Computed values

Crystal  Functional  Remark  Thermodynamic threshold (T = 0 K) [eV]
gas-phase EI fragmentation InBr₂I + e⁻ → [InBrI]⁺ + Br + 2e⁻  r2SCAN-D4//ωB97X-D3(BJ)  not checked against measurements  10.80